{"formula": "columbite-type zinc metavanadate", "xc": "r2SCAN", "volumetric mass density [g/cc]": 4.84, "energy relative to competing phases [meV atom⁻¹]": 11, "cohesive energy [eV per atom]": 5.42, "observed": "ZnV2O6 (C2): density = 4.38 g/cm³ (single crystal, X-ray density)"}
{"formula": "rhombohedral YIn3Se6", "sg": "R3, rhombohedral", "xc": "r2SCAN", "volumetric mass density [g/cc]": 5.65, "energy relative to competing phases [meV atom⁻¹]": 68, "cohesive energy [eV per atom]": 3.65}
{"formula": "monoclinic LaMoN3", "sg": "C2/c, monoclinic", "xc": "r2SCAN", "volumetric mass density [g/cc]": 5.63, "energy relative to competing phases [meV atom⁻¹]": -10, "cohesive energy [eV per atom]": 5.89}
{"formula": "orthorhombic selenium(IV) oxide", "sg": "Pna2_1, orthorhombic", "xc": "vdW-DF-cx", "volumetric mass density [g/cc]": 3.94, "energy relative to competing phases [meV atom⁻¹]": 38, "observed": "SeO2 (downeyite, P42/mbc): density = 4.161 g/cm³ (X-ray)"}
{"formula": "monoclinic BaSnO2", "sg": "C2/c, monoclinic", "xc": "r2SCAN", "volumetric mass density [g/cc]": 6.23, "energy relative to competing phases [meV atom⁻¹]": 146, "cohesive energy [eV per atom]": 4.86}
{"formula": "tetragonal Pd3Cu", "sg": "I4/mmm, tetragonal", "xc": "r2SCAN", "volumetric mass density [g/cc]": 11.22, "energy relative to competing phases [meV atom⁻¹]": 5, "cohesive energy [eV per atom]": 4.10, "total density of states (TDOS) at EF [per eV per atom]": 1.04}
{"formula": "Si5As6O25", "sg": "P1", "xc": "r2SCAN", "volumetric mass density [g/cc]": 3.44, "energy relative to competing phases [meV atom⁻¹]": 36, "cohesive energy [eV per atom]": 5.03}
{"formula": "Fe5Ge2B", "sg": "I4/mcm", "xc": "r2SCAN", "volumetric mass density [g/cc]": 7.99, "energy relative to competing phases [meV atom⁻¹]": 115, "cohesive energy [eV per atom]": 4.67, "total density of states (TDOS) at EF [per eV per atom]": 0.64}
{"formula": "trigonal Ag5Al2O4", "sg": "P-3m1, trigonal", "xc": "r2SCAN", "volumetric mass density [g/cc]": 7.81, "cohesive energy [eV per atom]": 4.57, "total density of states (TDOS) at EF [per eV per atom]": 0.095}
{"formula": "rhombohedral SrScS2", "sg": "R-3m, rhombohedral", "xc": "r2SCAN", "volumetric mass density [g/cc]": 3.75, "energy relative to competing phases [meV atom⁻¹]": 89, "cohesive energy [eV per atom]": 5.14, "total density of states (TDOS) at EF [per eV per atom]": 0.45}
{"formula": "orthorhombic tin(II) sulfate", "sg": "Pnma, orthorhombic", "xc": "r2SCAN", "volumetric mass density [g/cc]": 3.99, "energy relative to competing phases [meV atom⁻¹]": 39, "cohesive energy [eV per atom]": 4.36, "observed": "density = 4.18 g/cm³ (293 K)"}
{"formula": "monoclinic MnIrTe4", "sg": "P2/m, monoclinic", "xc": "r2SCAN", "volumetric mass density [g/cc]": 8.18, "energy relative to competing phases [meV atom⁻¹]": 102, "cohesive energy [eV per atom]": 3.54, "total density of states (TDOS) at EF [per eV per atom]": 0.49}
{"formula": "rhombohedral MgMnO2", "sg": "R-3m, rhombohedral", "xc": "r²SCAN+U", "volumetric mass density [g/cc]": 4.55, "energy relative to competing phases [meV atom⁻¹]": 18}
{"formula": "K2P3", "sg": "Fmmm", "xc": "r²SCAN+rVV10", "volumetric mass density [g/cc]": 2.04, "energy relative to competing phases [meV atom⁻¹]": -34, "cohesive energy [eV per atom]": 3.07}
{"formula": "tetragonal MgInGaS4", "sg": "P4_122, tetragonal", "xc": "r²SCAN+rVV10", "volumetric mass density [g/cc]": 3.93, "energy relative to competing phases [meV atom⁻¹]": 29, "cohesive energy [eV per atom]": 3.87}
{"formula": "cubic Pb2Pa2O7", "sg": "Fd-3m, cubic", "xc": "r2SCAN", "volumetric mass density [g/cc]": 8.79, "energy relative to competing phases [meV atom⁻¹]": 79, "cohesive energy [eV per atom]": 6.34}
{"formula": "orthorhombic CsAgPaAsSe2", "sg": "Cmcm, orthorhombic", "xc": "r2SCAN", "volumetric mass density [g/cc]": 6.43, "cohesive energy [eV per atom]": 4.14}
{"formula": "rhombohedral Zr6HgAl6C9Sb2", "sg": "R-3m, rhombohedral", "xc": "r²SCAN+rVV10", "volumetric mass density [g/cc]": 5.94, "energy relative to competing phases [meV atom⁻¹]": 34, "cohesive energy [eV per atom]": 6.20, "total density of states (TDOS) at EF [per eV per atom]": 0.13}
{"formula": "TlI-type silver(I) chloride", "xc": "rev-vdW-DF2", "volumetric mass density [g/cc]": 5.90, "energy relative to competing phases [meV atom⁻¹]": 21, "observed": "AgCl (phase not stated): density = 5.683 g/cm³ (single crystal, 80 K)"}
{"formula": "monoclinic FeAsO3", "sg": "P2_1/c, monoclinic", "xc": "r²SCAN+U", "volumetric mass density [g/cc]": 3.80, "energy relative to competing phases [meV atom⁻¹]": 105}
{"formula": "trigonal Sr9Lu3ScGa2O18", "sg": "P-3c1, trigonal", "xc": "r2SCAN", "volumetric mass density [g/cc]": 6.28, "energy relative to competing phases [meV atom⁻¹]": 50, "cohesive energy [eV per atom]": 5.84}
{"formula": "2H-molybdenum(IV) selenide", "sg": "P6_3/mmc, hexagonal", "xc": "r²SCAN+rVV10", "volumetric mass density [g/cc]": 6.70, "energy relative to competing phases [meV atom⁻¹]": 5, "cohesive energy [eV per atom]": 4.53, "observed": "density = 6.9 g/cm³, cohesive energy = 4.55 eV per atom (heats of formation)"}
{"formula": "orthorhombic Ni5Pt3", "sg": "Cmmm, orthorhombic", "xc": "r2SCAN", "volumetric mass density [g/cc]": 14.55, "energy relative to competing phases [meV atom⁻¹]": 14, "cohesive energy [eV per atom]": 5.11, "total density of states (TDOS) at EF [per eV per atom]": 1.23}
{"formula": "monoclinic Bi23MoAs8Te24", "sg": "Cm, monoclinic", "xc": "r²SCAN+rVV10", "volumetric mass density [g/cc]": 7.63, "energy relative to competing phases [meV atom⁻¹]": 101, "cohesive energy [eV per atom]": 2.78, "total density of states (TDOS) at EF [per eV per atom]": 0.00}